[rev-vdW-DF2] HfSe8TaTiZr (space group No. 8): volume = 23.3 Å³ per atom